Simulation summary

## Cl6 Cs2 K1 Rh1 in Fm-3m, no. 225, constrained to the Cs2AgRhCl6 lattice
hybrid DFT (HSE06) results
theoretical energy band gap: 3.58 eV